Computed values

Calculations on NH2 on Ru(0001) with rev-vdW-DF2 yield a shortest bond from adsorbate N to surface Ru of 2.11 Å and a N-H bond length within the adsorbate of 1.02 Å.